DFT results

Q: What does r2SCAN + T-matrix and Boltzmann transport give for Y on Al's site in alpha-Al2O3 (R-3c) (neutral, 1e20 defects/cm³) (remark: this method missed its lab check)?
A: The mean phonon-defect scattering rate (2 THz) is 1.3 ns⁻¹, the mean phonon-defect scattering rate (3 THz) is 18 ns⁻¹, the mean phonon-defect scattering rate (4 THz) is 230 ns⁻¹, the mean phonon-defect scattering rate (6 THz) is 140 ns⁻¹, the mean phonon-defect scattering rate (8 THz) is 120 ns⁻¹ and the mean phonon-defect scattering rate (12 THz) is 160 ns⁻¹.